Ga3Al3As2PSb3 (P31m), P31m order with 67% unlike pairs
functional: DFT (PBE)
volume per atom: 26 Å^3/atom